Computed values

C_Si defect near the SiO2/4H-SiC interface, polar-face model 3, in 4H-SiC, 6.4 Å from C-face SiO2/4H-SiC(000-1) interface 2, site coordinated by 4 C / HSE06 (remark: one site in one model; shallow levels aren't counted) / energetically favoured defect charge q throughout the energy gap of 4H-SiC: 0.00 e